compound & symmetry & method & remark & result & lab value \\
\hline
orthorhombic InGeBr$_{3}$ & Cmcm & r²SCAN+rVV10 & - & average electron effective mass 0.38 mₑ & - \\
tetragonal Cs$_{3}$ZnH$_{5}$ & I4/mcm & r2SCAN meta-GGA & - & cesium 5p occupation number per atom 6.0; occupied Cs 5p band center relative to the valence band maximum -8.59 eV; zinc 3d occupation number per atom 10; occupied Zn 3d band center relative to the valence band maximum -5.85 eV; hydrogen 1s occupation number per atom 1.6; occupied H 1s band center relative to the valence band maximum -1.90 eV & - \\
triclinic CdSn$_{2}$F$_{6}$ & P$\bar{1}$ & r²SCAN+rVV10 & - & ⟨q$_{Bader}$⟩(Cd) 1.55 e; ⟨q$_{Bader}$⟩(Sn) 1.57 e; ⟨q$_{Bader}$⟩(F) -0.78 e & - \\
rhombohedral Y$_{8}$Ge$_{3}$SbTe$_{4}$ & R$\bar{3}$m & r²SCAN+rVV10 & - & optical absorption per unit volume of a small spherical particle in water between 400 and 700 nm 14 μm²/μm³; optical absorption per unit volume of a small spherical particle in water between 700 and 1350 nm 3.8 μm²/μm³ & - \\
Tl2CuCdF6 & I4/mmm & r²SCAN+U & - & ⟨q$_{Bader}$⟩(Tl) 0.89 e; ⟨q$_{Bader}$⟩(Cu) 1.44 e; ⟨q$_{Bader}$⟩(Cd) 1.49 e; ⟨q$_{Bader}$⟩(F) -0.79 e & - \\
monoclinic MnV$_{2}$Te$_{6}$ & C2/m & r²SCAN+rVV10 & - & tellurium 5p occupation number per atom 4.3; E$_{F}$-referenced center of mass of the occupied Te 5p partial DOS -2.86 eV & - \\
monoclinic YCu$_{2}$As$_{2}$O$_{4}$Te$_{2}$ & C2/m & r2SCAN meta-GGA & - & Te 5p partial density of states at the Fermi level per eV per Te atom 0.61 & - \\
Sc4Cr2Si3C3 & C2/c & r2SCAN meta-GGA & - & volume 13.9 Å³/atom & - \\
Y6Al2CO & Fm-3m & r2SCAN meta-GGA & - & avg. Im ε$_{inter}$ for λ from 800 to 2500 nm 8.6 & - \\
Ba3Zr2S6 & R-3c & r²SCAN+rVV10 & - & ⟨q$_{Bader}$⟩(Ba) 1.45 e; ⟨q$_{Bader}$⟩(Zr) 1.92 e; ⟨q$_{Bader}$⟩(S) -1.36 e & - \\
Rb3SeF7 & P4/mbm & r2SCAN meta-GGA & - & r²SCAN energy gap without spin-orbit interaction 4.73 eV & - \\
Na2Ni2TeO6 & C2/m & r²SCAN+U & - & Ni spin moment magnitude (with SOC) 1.69 μB & - \\
triclinic Li$_{3}$SnV$_{4}$O$_{12}$ & P1 & r²SCAN+U & - & E above hull 67 meV per atom; D$_{calc}$ 4.48 g/cm³; formation energy with SOC -2.338 eV per atom & - \\
AuGeSe & Pca21 & r2SCAN meta-GGA & - & Au 5d partial density of states at the Fermi level per eV per Au atom 0.27; Ge 4s partial density of states at the Fermi level per eV per Ge atom 0.17; Ge 4p partial density of states at the Fermi level per eV per Ge atom 0.30; Se 4p partial density of states at the Fermi level per eV per Se atom 0.56 & - \\
ilmenite-type ZnGeO3 & R-3 & r²SCAN shifted to the HSE06 gap & - & RI (long-wavelength limit) 1.92; high-frequency dielectric constant 3.67; refractive index at 589 nm 1.94; static electronic birefringence 0.023; refractive-index anisotropy at 589 nm 0.023; Abbe number 48 & - \\
monoclinic PdInBi$_{3}$ & C2/m & r²SCAN+rVV10 & - & interband ε$_{2}$ at 0.5 eV 105; interband ε$_{2}$ at 0.75 eV 76; interband ε$_{2}$ at 1 eV 55; interband ε$_{2}$ at 1.25 eV 47; interband ε$_{2}$ at 1.5 eV 42; interband ε$_{2}$ at 2 eV 32 & - \\
cubic NbFeIrGa & F$\bar{4}$3m & r2SCAN meta-GGA & - & formation enthalpy -0.41 eV per atom & - \\
rhombohedral Na$_{3}$CoIn$_{3}$O$_{8}$ & R$\bar{3}$m & r²SCAN+U & - & μ_0M_s 0.062 T & - \\
monoclinic ScHfAu$_{6}$ & C2/m & r2SCAN meta-GGA & - & density of electronic states at ε$_{F}$ 0.39 per eV per atom & - \\
orthorhombic Bi$_{2}$CuTiS$_{5}$ & Cmc2$_{1}$ & r²SCAN+rVV10 & - & density of electronic states at ε$_{F}$ 0.30 per eV per atom & - \\
Li6UO6 & R-3m & r2SCAN meta-GGA & - & modulus of rigidity 42.1 GPa; Young's modulus 108 GPa; Poisson's ratio ν 0.29; D$_{calc}$ 4.20 g/cm³; B 84.0 GPa; universal anisotropy 1.1 & - \\
Ba2SiSe4 & P21/c & r²SCAN+rVV10 & - & effective hole mass parallel to a 0.82 mₑ; m*$_{h}$,b 0.99 mₑ; hole effective mass perpendicular to the ab plane 27 mₑ & - \\
Y3C & R-3m & r2SCAN meta-GGA & - & d ln M/d ln V 0.89; B 51.5 GPa & - \\
monoclinic MgMn$_{5}$I$_{12}$ & C2/m & r²SCAN+U+rVV10 & - & main component V$_{zz}$ of the EFG tensor at Mg 0.00 ×10²¹ V/m² & - \\
triclinic CaNi$_{2}$(P$_{2}$O$_{7}$)$_{2}$ & P1 & r²SCAN+U & - & computed minimum vertical gap between the valence and conduction bands 0.42 eV & - \\
tetragonal MgMnGe & P4/nmm & r2SCAN meta-GGA & - & modulus of the manganese nuclear quadrupole coupling e²Qq/h 11.9 MHz; highest-frequency Mn NQR line 3.56 MHz; main component V$_{zz}$ of the EFG tensor at Ge -1.97 ×10²¹ V/m²; η$_{Q}$(Ge) 0.00; modulus of the germanium nuclear quadrupole coupling e²Qq/h 9.36 MHz; highest-frequency Ge NQR line 1.56 MHz & - \\
triclinic Fe$_{2}$(NH$_{3}$)$_{10}$OCl$_{4}$·8NH$_{3}$ & P$\bar{1}$ & r²SCAN+U+rVV10 shifted to the HSE06 gap & - & RI (long-wavelength limit) 1.58; high-frequency dielectric constant 2.48; refractive index at 589 nm 1.60; static electronic birefringence 0.070; refractive-index anisotropy at 589 nm 0.084; Abbe number 36 & - \\
monoclinic NaLi$_{3}$Pa$_{2}$Se$_{6}$ & C2/m & r2SCAN meta-GGA & - & volume 24.2 Å³/atom & - \\
monoclinic HoIrF$_{7}$ & P2$_{1}$ & HSE06 hybrid DFT & 4f levels left out & computed minimum vertical gap between the valence and conduction bands 2.19 eV & - \\
monoclinic C$_{8}$H$_{8}$N$_{2}$Se & P2$_{1}$/c & HSE06 hybrid DFT & - & computed minimum vertical gap between the valence and conduction bands 3.91 eV; computed band gap including spin-orbit coupling 3.82 eV & - \\
orthorhombic V$_{2}$O$_{5}$ (vanadium pentoxide) & Cmcm & r²SCAN+rVV10 shifted to the HSE06 gap & - & refractive index n$_{a}$ at 589 nm 2.15; real part of the refractive index for E ∥ b at 589 nm 2.19; index of refraction for c-polarized light (589 nm) 2.22 & V2O5 (Pmmn): refractive index 2.42 \\
K2Be3SiAs4 & C222 & r2SCAN meta-GGA & - & B/G 1.70; longitudinal sound velocity 4.57 km s⁻¹; shear sound velocity 2.62 km s⁻¹; Debye sound velocity v$_{D}$ 2.91 km s⁻¹; characteristic Debye temperature Θ 318 K; minimum lattice thermal conductivity 0.73 W/(m·K) & - \\